m-HfO2, Na dopant on a Hf site, N↑ − N↓ equivalent to 1 μB at q = -2 and 0 μB at q = -3 | HISS (remark: one charge is never the lowest (negative U); this method missed its lab check) | triple acceptor level (-2/-3) above E_v: 1.93 eV | triple acceptor level (-2/-3) below E_c: 4.65 eV